Calculated properties

Formula, System, Functional, Remark, Result
B1-MgO/B1-BeO (110) superlattice, "4 + 2 cation layers per period, relaxed at zero stress, P21", DFT (PBEsol), not checked against measurements, "lowest Γ-point optical phonon frequency (24-atom cell, no LO-TO splitting) 143 cm^-1; highest optical phonon frequency at q = 0 (24-atom cell, no non-analytical correction) 1078 cm^-1"
"Ti-site co-substituted SrTiO3 perovskite (1 Sc + 1 Nb, 8-f.u. cell)", "lowest-energy configuration found, zero stress, space group P1", DFT (PBEsol), not checked against measurements; functionals give different space groups, "lowest Γ-point optical phonon frequency (40-atom cell, no LO-TO splitting) 40 cm^-1; highest optical phonon frequency at q = 0 (40-atom cell, no non-analytical correction) 830 cm^-1"
perovskite-structured LaScO3, "(001)-oriented film under -2% biaxial strain, space group P21/m", DFT (PBEsol), not checked against measurements, "lowest Γ-point optical phonon frequency (20-atom cell, no LO-TO splitting) 91 cm^-1; highest optical phonon frequency at q = 0 (20-atom cell, no non-analytical correction) 688 cm^-1"
rutile TiO2 with 1 Ca for Ti and 1 O vacancy in 8 formula units, "lowest arrangement found, stress-free, space group Cm", DFT (PBEsol), not checked against measurements, "lowest Γ-point optical phonon frequency (23-atom cell, no LO-TO splitting) 78 cm^-1; highest optical phonon frequency at q = 0 (23-atom cell, no non-analytical correction) 855 cm^-1"